DFT results

DFT (r2SCAN) gives SrAu9Al3 in C2/m an ω<sub>p</sub> of 4.87 eV, an RMS Fermi velocity of 7.52 ×10⁵ m/s, a ρ<sub>0λ</sub> product of 16.7 ×10⁻¹⁶ Ω m², a minimum plasma frequency of 4.53 eV, a largest intraband plasma frequency of 5.05 eV and a ρλ product along the best axis of 15.6 ×10⁻¹⁶ Ω m².

r2SCAN+U+rVV10 predicts that CrOCl in Pmmn, #59 has an EFG V<sub>zz</sub> (Cr) of -2.14 ×10²¹ V/m², an asymmetry parameter of the electric field gradient at Cr of 0.19, a Cr quadrupolar coupling constant C<sub>Q</sub> (absolute value) of 7.76 MHz, a highest ν<sub>NQR</sub>(Cr) of 3.90 MHz, an EFG V<sub>zz</sub> (O) of -2.14 ×10²¹ V/m² and an asymmetry parameter of the electric field gradient at O of 0.47.

DFT (r2SCAN) predicts that LaAg9Zn3 in C2/m has an average La Bader charge of 1.61 e, an average Ag Bader charge of -0.23 e and an average Zn Bader charge of 0.17 e.

DFT (r2SCAN) predicts that La14YZr in P4/mmm has a Zr 4d orbital occupancy per atom of 2.8 and a DOS-weighted average of E − E<sub>F</sub> over occupied Zr 4d states of -0.82 eV.

DFT (r2SCAN) gives K7SrLu2B15O30 in R32 an EFG V<sub>zz</sub> (Sr) of -13.1 ×10²¹ V/m², an asymmetry parameter of the electric field gradient at Sr of 0.00, a Sr quadrupolar coupling constant C<sub>Q</sub> (absolute value) of 96.6 MHz, a highest ν<sub>NQR</sub>(Sr) of 16.1 MHz, an EFG V<sub>zz</sub> (Lu) of -7.20 ×10²¹ V/m² and an asymmetry parameter of the electric field gradient at Lu of 0.00.

DFT (r2SCAN) gives SrGeF6 in R-3m a volume per atom of 12.4 Å3/atom.

r2SCAN+rVV10 gives TcC3O3Cl in I-43m an EFG V<sub>zz</sub> (O) of 0.75 ×10²¹ V/m², an asymmetry parameter of the electric field gradient at O of 0.71, an O quadrupolar coupling constant C<sub>Q</sub> (absolute value) of 0.461 MHz, a highest ν<sub>NQR</sub>(O) of 0.128 MHz, an EFG V<sub>zz</sub> (Cl) of -5.28 ×10²¹ V/m² and an asymmetry parameter of the electric field gradient at Cl of 0.00.

DFT (r2SCAN) gives Sr2RhSnO6 in P21/c an average Sr Bader charge of 1.63 e, an average Rh Bader charge of 1.65 e, an average Sn Bader charge of 2.56 e and an average O Bader charge of -1.24 e.